DFT results

PdNiInBi [P4mm, no. 99] by r²SCAN → formation energy 0.0 eV/atom
Sc8ZrP6 [R-3, no. 148], at 1.5 GPa by r²SCAN+SOC → density of states within about 0.4 eV of the Fermi level 0.442 states/eV per atom
ordered TaSi0.5Ge0.5 [Pmmm, no. 47] by rev-vdW-DF2 → calculated band gap 0.0 eV
VMo2Si3C6 [P3m1], +1% uniaxial strain along [1-100] by r²SCAN → density of states within about 0.4 eV of the Fermi level 0.299 states/eV per atom, energy relative to the unstrained cell 1.051 meV/atom, uniaxial stress, positive in tension 3.058 GPa